First-principles data

CuPt₇Ca₂P₃ in I4̄m2, #119, neutral Hᵢ, 26-atom cell by PBEsol => density of states within about 0.4 eV of the Fermi energy 0.434 states/eV per atom
Mn2Cr3FeO8 in R-3m, neutral Mn vacancy, 28-atom cell by vdW-DF-cx (remark: doubtful: the run may have ended in a false, metastable or unconverged electronic or spin state) => net spin magnetic moment per cell 8.934 μ_B
GaNa₄I₅(100) surface in C2/m, #12, 13.1 Å film by MS1 => ionisation energy 5.2 eV
InZnPd₂ in Fm3̄m, #225 by r²SCAN+D3(BJ) => average volume per atom 15 Å3/atom
Pd₃Pt₂ in I4/mmm, #139, Au(Pd) (next to 8 Pd and 4 Pt), 1 in 15 by r2SCAN => density of states within about 0.4 eV of the Fermi energy 1.544 states/eV per atom
Ga₂S₃ (gallium(III) sulfide) in Cmc2₁, #36 by HSE06+D3 => theoretical minimum direct band gap 2.862 eV; vs experiment: Ga2S3 (α, monoclinic, Cc): optical gap = 3.44 eV
vacancy-ordered double perovskite RuK₂Br₆, S(Br), 1 in 24 by PBEsol => density of states within about 0.4 eV of the Fermi energy 0.455 states/eV per atom, spin polarization near E_F -51.90 %, net spin magnetic moment per cell 5 μ_B, max. atomic spin moment m_s 1.271 μ_B
Si6CSn3Ge2 in C2 by PBEsol => average volume per atom 21 Å3/atom
Ni₄CoFe(110) surface in Pmm2, #25, 4.0 Å film by HISS (remark: doubtful: it includes the strain energy of another functional's geometry) => surface formation energy 1.4 J m⁻²
Ge₃BiGaTe₆ in Cm, #8, neutral V(Te) (site 5 of 6), 33-atom cell by r²SCAN+rVV10 => density of states within about 0.4 eV of the Fermi energy 0.318 states/eV per atom
AuNi₃YB in P3̄1m, #162, Se(B), 1 in 6 by optB88-vdW => density of states within about 0.4 eV of the Fermi energy 0.508 states/eV per atom
Mg3YZn3 in P63/m, (0001) surface, 6.8 Å film by r²SCAN+D3(BJ)-ATM => surface formation energy 1.2 J m⁻²
Mo₃S₃Se₂Te in P3m1, #156, neutral Teᵢ, 36-atom cell by r²SCAN+D3(BJ) (remark: doubtful) => net spin magnetic moment per cell 0.125 μ_B, max. atomic spin moment m_s 0.040 μ_B
Mg6Sn5Bi in Immm, (001) surface, 14.5 Å film by HSE06 (remark: doubtful: it includes the strain energy of another functional's geometry) => surface formation energy 0.5 J m⁻²
ZnSc₃O in Pm3̄m, #221 by SevenNet-l3i5 (machine-learned potential) => polycrystalline longitudinal sound velocity 5.638 km/s, transverse elastic wave velocity in the polycrystal 2.944 km/s, Θ_D (elastic) 382.5 K
InPt₂Sc₂ in P4/mbm, #127, neutral In(Sc), 30-atom cell, from the pure elements by PBEsol => formation energy 1.7 eV